Calculated properties

## unsupported 8-cation-layer ZrO<sub>2</sub> (011) slab cleaved from the antipolar Pbca phase, indices for (a, b, c) = (10.1, 5.3, 5.1) Å, 6 H<sub>2</sub>O(ads) per 74 Å² on each side
r2SCAN+rVV10 results
remark: not checked against measurements
surface stress along the cell's 7.32 Å edge (positive if tensile): 1.57 N/m
surface stress perpendicular to the cell's 7.32 Å edge (positive if tensile): -0.38 N/m
magnitude of the shear surface stress along the cell's 7.32 Å edge: 0.33 N/m